Calculated properties

- triclinic ordered Ca5N2Se1.5S0.5 (No. 1): r2SCAN+D4 (remark: doubtful) harmonic mean of the directional hole effective masses 0.722 m₀
- ThOI2 (R3m): r2SCAN+D3(BJ)-ATM harmonic mean of the directional hole effective masses 0.531 m₀
- triclinic ordered Mg0.75Cd0.25TiN2 (No. 1): r²SCAN harmonic mean of the directional hole effective masses 0.958 m₀
- AlB3N2P2 (Cm): TASK (remark: doubtful) harmonic mean of the directional hole effective masses 0.512 m₀
- monoclinic ordered SnS0.25Se1.75 (No. 8): DFT-LDA (remark: doubtful) harmonic mean of the directional hole effective masses 0.804 m₀
- monoclinic Al2GaIn3P6 (No. 8): r²SCAN harmonic mean of the directional hole effective masses 0.266 m₀, maximum zone-centre vibrational frequency of the computational cell 428.1 1/cm, mixing enthalpy with respect to Cm InGaP2 and Cm InAlP2 0.585 meV atom⁻¹
- monoclinic ordered W0.6Mo0.4SSe (No. 8): r2SCAN+D3(BJ) harmonic mean of the directional hole effective masses 0.774 m₀
- trigonal ordered GaSi0.5Ge0.5O3 (No. 157): DFT-LDA (remark: doubtful) harmonic mean of the directional hole effective masses 1.036 m₀
- rhombohedral Al2As5Ga3InP (No. 146): r²SCAN harmonic mean of the directional hole effective masses 0.218 m₀, optical transition energy (median) 4.367 eV, mixing enthalpy with respect to R3 In3Ga3PAs5 and R3 Al3Ga3PAs5 -0.304 meV atom⁻¹
- monoclinic BaCrO4Sr (No. 11): r²SCAN (remark: doubtful) harmonic mean of the directional hole effective masses 4.823 m₀
- triclinic AlGa4NP4 (No. 1): TASK harmonic mean of the directional hole effective masses 0.357 m₀
- monoclinic Cd4Mg2S4SeTe (No. 8): r²SCAN harmonic mean of the directional hole effective masses 0.447 m₀, isotropic shear modulus μ (Hill approximation) 17.05 GPa, Young's modulus (Voigt–Reuss–Hill average) 46.34 GPa, mixing enthalpy with respect to Imm2 MgCd2S2Te and Imm2 MgCd2S2Se 2.736 meV atom⁻¹, Hill-averaged Poisson ratio 0.359, polycrystalline P-wave velocity 4.224 km s⁻¹
- Sc2S2BrI (Pmm2): rVV10 harmonic mean of the directional hole effective masses 0.454 m₀, isotropic shear modulus μ (Hill approximation) 19.96 GPa, Young's modulus (Voigt–Reuss–Hill average) 48.45 GPa, Hill-averaged Poisson ratio 0.214
- Zn2Si2PSb2As (C2): HSE harmonic mean of the directional hole effective masses 0.192 m₀, mixing enthalpy with respect to C2 Zn2Si2PAs3 and C2 Zn2Si2PSb3 31.83 meV atom⁻¹
- rhombohedral HITeZr (No. 160), nanosheet, 1 ML: r2SCAN+D3(BJ) harmonic mean of the directional hole effective masses 0.674 m₀
- monoclinic As2BaO8Se (No. 12): r²SCAN (remark: doubtful) harmonic mean of the directional hole effective masses 1.898 m₀
- tetragonal AgF4La (No. 123): HISS (remark: doubtful) harmonic mean of the directional hole effective masses 8.126 m₀
- monoclinic ordered PtS1.5Se0.5 (No. 12): r2SCAN+D3(BJ) (remark: doubtful) harmonic mean of the directional hole effective masses 0.888 m₀
- Pb10TeSSe8 (P-1): r²SCAN (remark: doubtful) harmonic mean of the directional hole effective masses 0.139 m₀
- rhombohedral BiCs2I6In (No. 146): r²SCAN (remark: doubtful) harmonic mean of the directional hole effective masses 0.090 m₀
- monoclinic AlN3Sc2 (No. 11): MS0 harmonic mean of the directional hole effective masses 0.444 m₀
- triclinic BH3Na (No. 2): TM (remark: doubtful) harmonic mean of the directional hole effective masses 1.417 m₀
- orthorhombic AgBa2Bi2LiS2Se4 (No. 38): r²SCAN harmonic mean of the directional hole effective masses 0.407 m₀, mixing enthalpy with respect to Cmcm BaBiLiSSe2 and Cmcm BaBiAgSSe2 -1.524 meV atom⁻¹
- monoclinic ordered Cs0.5Rb0.5NaCdO2 (No. 5): GGA-PBEsol harmonic mean of the directional hole effective masses 1.260 m₀, maximum zone-centre vibrational frequency of the computational cell 460.8 1/cm
- rhombohedral ordered In0.5GaAl0.5O3 (No. 148): TM harmonic mean of the directional hole effective masses 1.864 m₀
- monoclinic BaSe3Si (No. 12): HSEsol (remark: doubtful) harmonic mean of the directional hole effective masses 1.029 m₀
- triclinic ordered AlTeBr0.5I0.5 (No. 1): r2SCAN+D3(BJ) harmonic mean of the directional hole effective masses 0.676 m₀
- orthorhombic ordered GeSe0.5Te0.5 (No. 26): DFT-LDA harmonic mean of the directional hole effective masses 0.423 m₀
- monoclinic MgPb4S4Se (No. 12): GGA-PBEsol harmonic mean of the directional hole effective masses 0.197 m₀, isotropic shear modulus μ (Hill approximation) 29.70 GPa, Young's modulus (Voigt–Reuss–Hill average) 75.26 GPa, Hill-averaged Poisson ratio 0.267, polycrystalline P-wave velocity 3.618 km s⁻¹
- Hf5SSe8Te (Cm): vdW-DF2 harmonic mean of the directional hole effective masses 0.264 m₀
- trigonal MgMn2O8 (No. 164), nanosheet, 1 ML: r2SCAN+rVV10 harmonic mean of the directional hole effective masses 2.007 m₀
- MgPb4Se5 (C2/m): r²SCAN harmonic mean of the directional hole effective masses 0.194 m₀